crystal; system; functional; remark; activation energy relative to the separately adsorbed reactants [eV]
the reaction CH2CO* + O* → CHCO* + OH* on Ru(10-11); -; rev-vdW-DF2; this method missed its lab check; 1.44
elementary step MoOCl4* + Al* → MoOCl3* + AlCl* on Mo(321); -; optB88-vdW//rev-vdW-DF2; "the same calculation in rev-vdW-DF2 missed its lab check; the path may rise further; only an estimate, as no saddle converged; further bonds break past the saddle"; 0.23
reaction Rh(MeCp)(chd)* + H* → Rh(chd)* + MeCpH* on Rh(111); MeCpH: 1-methylcyclopentadiene, chd: 1,3-cyclohexadiene; optB88-vdW//rev-vdW-DF2; "the same calculation in rev-vdW-DF2 missed its lab check; the saddle is only one stage's, and another may be higher; DFT didn't follow the whole path; the saddle is mainly another motion than the bond's breaking"; 0.83